Simulation summary

Crystal; Symmetry; Functional; Net magnetic moment [μB per atom]
K2LiScSb2; C222; r²SCAN; 0.00
Hg3Te2Br2; I213; r²SCAN; 0.00
SrCoN; Pbcm; r²SCAN; 0.00
Li2Ni2TiO5; Cm; r2SCAN+U; 0.00